Simulation summary

Q: What does r2SCAN+rVV10 give for monoclinic AgGe3Te4 [Pm, no. 6]?
A: The plasma frequency is 3.66 eV, the vF,rms is 6.15 ×10⁵ m/s, the ρ0 × λ is 23.7 ×10⁻¹⁶ Ω m², the minimum plasma frequency is 3.39 eV, the ωp,max is 3.84 eV and the resistivity–mean free path product along the best axis is 21.8 ×10⁻¹⁶ Ω m².

Q: What does r2SCAN+rVV10 give for tetragonal Ba2NiRhSi2 [P-4m2, no. 115]?
A: The plasma frequency is 2.85 eV, the vF,rms is 4.36 ×10⁵ m/s, the ρ0 × λ is 27.3 ×10⁻¹⁶ Ω m², the minimum plasma frequency is 1.64 eV, the ωp,max is 3.29 eV and the resistivity–mean free path product along the best axis is 20.4 ×10⁻¹⁶ Ω m².

Q: What does r2SCAN+rVV10 give for tetragonal Ba4Sb2F [I4/mmm, no. 139]?
A: The plasma frequency is 2.18 eV, the vF,rms is 3.06 ×10⁵ m/s, the ρ0 × λ is 36.6 ×10⁻¹⁶ Ω m², the minimum plasma frequency is 1.62 eV, the ωp,max is 2.41 eV and the resistivity–mean free path product along the best axis is 31.5 ×10⁻¹⁶ Ω m².

Task: estimate the DFT-r2SCAN result for RuAu2Zn5 [I4/mmm].
Answer: plasma frequency 5.02 eV, vF,rms 6.80 ×10⁵ m/s, ρ0 × λ 14.7 ×10⁻¹⁶ Ω m², minimum plasma frequency 3.52 eV, ωp,max 5.63 eV and resistivity–mean free path product along the best axis 11.7 ×10⁻¹⁶ Ω m²

Task: estimate the r2SCAN+rVV10 result for monoclinic RbBeTiSe3 [P2_1/m, no. 11].
Answer: plasma frequency 0.72 eV, vF,rms 1.65 ×10⁵ m/s, ρ0 × λ 174 ×10⁻¹⁶ Ω m², minimum plasma frequency 0.17 eV, ωp,max 1.14 eV and resistivity–mean free path product along the best axis 81.1 ×10⁻¹⁶ Ω m²

Q: What does DFT-r2SCAN give for orthorhombic Fe2CoSnC [Cmmm, no. 65]?
A: The plasma frequency is 2.44 eV, the vF,rms is 2.53 ×10⁵ m/s, the ρ0 × λ is 21.5 ×10⁻¹⁶ Ω m², the minimum plasma frequency is 2.05 eV, the ωp,max is 2.86 eV and the resistivity–mean free path product along the best axis is 16.2 ×10⁻¹⁶ Ω m².

Q: What does r2SCAN+rVV10 give for tetragonal Ba5InI4 [I4/m, no. 87]?
A: The plasma frequency is 1.80 eV, the vF,rms is 4.09 ×10⁵ m/s, the ρ0 × λ is 63.0 ×10⁻¹⁶ Ω m², the minimum plasma frequency is 1.63 eV, the ωp,max is 2.11 eV and the resistivity–mean free path product along the best axis is 48.4 ×10⁻¹⁶ Ω m².

Task: estimate the DFT-r2SCAN result for orthorhombic SrNi2Si2 [Fddd, no. 70].
Answer: plasma frequency 3.58 eV, vF,rms 3.86 ×10⁵ m/s, ρ0 × λ 15.8 ×10⁻¹⁶ Ω m², minimum plasma frequency 3.44 eV, ωp,max 3.81 eV and resistivity–mean free path product along the best axis 14.5 ×10⁻¹⁶ Ω m²

Task: estimate the DFT-r2SCAN result for hexagonal ErMn6Ge6 [P6/mmm, no. 191].
Answer: plasma frequency 2.05 eV, vF,rms 3.23 ×10⁵ m/s, ρ0 × λ 39.3 ×10⁻¹⁶ Ω m², minimum plasma frequency 1.24 eV, ωp,max 2.36 eV and resistivity–mean free path product along the best axis 30.5 ×10⁻¹⁶ Ω m²

Task: estimate the DFT-r2SCAN result for orthorhombic LaRhPd4 [Cmmm, no. 65].
Answer: plasma frequency 4.65 eV, vF,rms 4.46 ×10⁵ m/s, ρ0 × λ 11.0 ×10⁻¹⁶ Ω m², minimum plasma frequency 3.68 eV, ωp,max 5.34 eV and resistivity–mean free path product along the best axis 8.27 ×10⁻¹⁶ Ω m²

Task: estimate the DFT-r2SCAN result for tetragonal SrLa2In3 [P4/mmm, no. 123].
Answer: plasma frequency 3.41 eV, vF,rms 5.31 ×10⁵ m/s, ρ0 × λ 25.8 ×10⁻¹⁶ Ω m², minimum plasma frequency 2.95 eV, ωp,max 3.61 eV and resistivity–mean free path product along the best axis 21.8 ×10⁻¹⁶ Ω m²

Q: What does DFT-r2SCAN give for tetragonal BaRhPdSi2 [I-4m2, no. 119]?
A: The plasma frequency is 4.00 eV, the vF,rms is 4.46 ×10⁵ m/s, the ρ0 × λ is 14.8 ×10⁻¹⁶ Ω m², the minimum plasma frequency is 2.92 eV, the ωp,max is 4.44 eV and the resistivity–mean free path product along the best axis is 11.7 ×10⁻¹⁶ Ω m².

Q: What does r2SCAN+rVV10 give for Tl2RhBr6 [Fm-3m]?
A: The plasma frequency is 1.30 eV, the vF,rms is 1.57 ×10⁵ m/s, the ρ0 × λ is 48.1 ×10⁻¹⁶ Ω m² and the current spin polarisation P is -100 %.

Task: estimate the DFT-r2SCAN result for Yb3Ir3Ga8 [Immm].
Answer: plasma frequency 2.94 eV, vF,rms 2.60 ×10⁵ m/s, ρ0 × λ 18.7 ×10⁻¹⁶ Ω m², minimum plasma frequency 2.26 eV, ωp,max 3.38 eV and resistivity–mean free path product along the best axis 14.3 ×10⁻¹⁶ Ω m²

Q: What does DFT-r2SCAN give for cubic FeNiRhGa [F-43m, no. 216]?
A: The plasma frequency is 5.67 eV, the vF,rms is 4.00 ×10⁵ m/s, the ρ0 × λ is 8.78 ×10⁻¹⁶ Ω m² and the current spin polarisation P is 76 %.

Q: What does DFT-r2SCAN give for tetragonal Ta6Mo [I4/mmm, no. 139]?
A: The plasma frequency is 7.33 eV, the vF,rms is 5.74 ×10⁵ m/s, the ρ0 × λ is 5.59 ×10⁻¹⁶ Ω m², the minimum plasma frequency is 5.99 eV, the ωp,max is 7.92 eV and the resistivity–mean free path product along the best axis is 4.74 ×10⁻¹⁶ Ω m².

Task: estimate the DFT-r2SCAN result for tetragonal Nb2RhIr9 [P4/mmm, no. 123].
Answer: plasma frequency 4.74 eV, vF,rms 4.13 ×10⁵ m/s, ρ0 × λ 10.1 ×10⁻¹⁶ Ω m², minimum plasma frequency 3.45 eV, ωp,max 5.27 eV and resistivity–mean free path product along the best axis 8.30 ×10⁻¹⁶ Ω m²

Task: estimate the DFT-r2SCAN result for Y3Pd8Cu [R3m].
Answer: plasma frequency 3.24 eV, vF,rms 3.77 ×10⁵ m/s, ρ0 × λ 18.7 ×10⁻¹⁶ Ω m², minimum plasma frequency 3.02 eV, ωp,max 3.35 eV and resistivity–mean free path product along the best axis 17.9 ×10⁻¹⁶ Ω m²

Q: What does DFT-r2SCAN give for tetragonal Zr2TiIr9 [P4/mmm, no. 123]?
A: The plasma frequency is 5.52 eV, the vF,rms is 5.15 ×10⁵ m/s, the ρ0 × λ is 9.13 ×10⁻¹⁶ Ω m², the minimum plasma frequency is 5.06 eV, the ωp,max is 5.74 eV and the resistivity–mean free path product along the best axis is 8.48 ×10⁻¹⁶ Ω m².

Q: What does DFT-r2SCAN give for orthorhombic Y4GaCTe [Cmcm, no. 63]?
A: The plasma frequency is 2.07 eV, the vF,rms is 2.72 ×10⁵ m/s, the ρ0 × λ is 33.2 ×10⁻¹⁶ Ω m², the minimum plasma frequency is 1.83 eV, the ωp,max is 2.27 eV and the resistivity–mean free path product along the best axis is 27.6 ×10⁻¹⁶ Ω m².

Task: estimate the DFT-r2SCAN result for La5Ir2 [C2/c].
Answer: plasma frequency 1.98 eV, vF,rms 2.09 ×10⁵ m/s, ρ0 × λ 28.2 ×10⁻¹⁶ Ω m², minimum plasma frequency 1.92 eV, ωp,max 2.02 eV and resistivity–mean free path product along the best axis 27.0 ×10⁻¹⁶ Ω m²

Task: estimate the DFT-r2SCAN result for BaSrMgGa [F-43m].
Answer: plasma frequency 3.86 eV, vF,rms 4.46 ×10⁵ m/s and ρ0 × λ 16.8 ×10⁻¹⁶ Ω m²

Task: estimate the DFT-r2SCAN result for rhombohedral EuY2Cu2Al7 [R-3m, no. 166].
Answer: plasma frequency 3.18 eV, vF,rms 3.74 ×10⁵ m/s, ρ0 × λ 19.7 ×10⁻¹⁶ Ω m², minimum plasma frequency 2.49 eV, ωp,max 3.47 eV and resistivity–mean free path product along the best axis 16.5 ×10⁻¹⁶ Ω m²

Q: What does DFT-r2SCAN give for orthorhombic RuZn2Al [Immm, no. 71]?
A: The plasma frequency is 4.23 eV, the vF,rms is 7.75 ×10⁵ m/s, the ρ0 × λ is 21.7 ×10⁻¹⁶ Ω m², the minimum plasma frequency is 2.96 eV, the ωp,max is 5.95 eV and the resistivity–mean free path product along the best axis is 11.4 ×10⁻¹⁶ Ω m².